First-principles data

Compound	Space group	Method	Remark	Electronic DOS in a window of about ±0.4 eV centered on the Fermi energy [states/eV per atom]
BaIr	P63/mmc	r2SCAN+D3(BJ)+SOC	doubtful	0.487